Simulation summary

| compound | space group | theory | result |
|---|---|---|---|
| orthorhombic titanium tantalum boride (TiTaB) | Cmcm, No. 63 | r²SCAN | interband ε2 (0.5 eV) 53; interband ε2 (0.75 eV) 33; interband ε2 (1 eV) 21; interband ε2 (1.25 eV) 19; interband ε2 (1.5 eV) 17; interband ε2 (2 eV) 13 |
| LaIr2B2C | I4/mmm | r²SCAN | interband ε2 (0.5 eV) 31; interband ε2 (0.75 eV) 30; interband ε2 (1 eV) 22; interband ε2 (1.25 eV) 19; interband ε2 (1.5 eV) 16; interband ε2 (2 eV) 14 |
| AuTi5N4 | R-3m | r²SCAN | interband ε2 (0.5 eV) 108; interband ε2 (0.75 eV) 75; interband ε2 (1 eV) 42; interband ε2 (1.25 eV) 36; interband ε2 (1.5 eV) 27; interband ε2 (2 eV) 10 |
| orthorhombic strontium palladium gold germanide (Sr3Pd2Au2Ge4) | Immm, No. 71 | r²SCAN | interband ε2 (3 eV) 7.6; interband ε2 (5 eV) 7.0 |
| orthorhombic CrB | - | r²SCAN | interband ε2 (3 eV) 14; interband ε2 (5 eV) 11 |
| orthorhombic intermetallic ScPd6Ga | Cmmm, No. 65 | r²SCAN | interband ε2 (0.5 eV) 49; interband ε2 (0.75 eV) 38; interband ε2 (1 eV) 32; interband ε2 (1.25 eV) 34; interband ε2 (1.5 eV) 29; interband ε2 (2 eV) 25 |
| BiSb2Te4 | R-3m | r2SCAN+rVV10 | interband ε2 (3 eV) 9.3; interband ε2 (5 eV) 2.1 |
| rhombohedral intermetallic CaAu2Al | R-3m, No. 166 | r²SCAN | interband ε2 (3 eV) 5.8; interband ε2 (5 eV) 5.9 |
| tetragonal intermetallic Ta2ZnGa2Al3 | P-4m2, No. 115 | r²SCAN | interband ε2 (3 eV) 24; interband ε2 (5 eV) 18 |
| orthorhombic intermetallic Mg2Ir2Ga | Immm, No. 71 | r²SCAN | interband ε2 (0.5 eV) 22; interband ε2 (0.75 eV) 22; interband ε2 (1 eV) 22; interband ε2 (1.25 eV) 26; interband ε2 (1.5 eV) 25; interband ε2 (2 eV) 18 |
| tetragonal calcium rhodium palladium arsenide (CaRhPdAs2) | I-4m2, No. 119 | r²SCAN | interband ε2 (0.5 eV) 57; interband ε2 (0.75 eV) 33; interband ε2 (1 eV) 19; interband ε2 (1.25 eV) 14; interband ε2 (1.5 eV) 13; interband ε2 (2 eV) 9.6 |
| cubic intermetallic TaAl10 | Fd-3m, No. 227 | r²SCAN | interband ε2 (0.5 eV) 86; interband ε2 (0.75 eV) 67; interband ε2 (1 eV) 71; interband ε2 (1.25 eV) 71; interband ε2 (1.5 eV) 49; interband ε2 (2 eV) 32 |
| rhombohedral La8AsP3Se4 | R-3m, No. 166 | r2SCAN+rVV10 | interband ε2 (3 eV) 4.9; interband ε2 (5 eV) 7.9 |
| SrMgIn2 | Cmcm | r²SCAN | interband ε2 (3 eV) 13; interband ε2 (5 eV) 3.1 |
| tetragonal intermetallic LaGa2 | I41/amd, No. 141 | r²SCAN | interband ε2 (3 eV) 13; interband ε2 (5 eV) 11 |
| trigonal intermetallic Pd3Au2Bi | P-3m1, No. 164 | r²SCAN | interband ε2 (0.5 eV) 63; interband ε2 (0.75 eV) 43; interband ε2 (1 eV) 29; interband ε2 (1.25 eV) 21; interband ε2 (1.5 eV) 18; interband ε2 (2 eV) 18 |